Within DFT (LDA), monoclinic lanthanum scandium oxide (LaScO$_{3}$) (C2/m) is found to have an avg. distance from Sc to its 7 NNs of 2.293 angstrom.